First-principles data

compound; space group; case; method; remark; lattice parameter a [angstrom]; lattice parameter c [angstrom]
K2NiBr5; P4/mmm; selenium at the bromine position (5-fold site), 1 in 20; r²SCAN; doubtful; 7.141; 5.050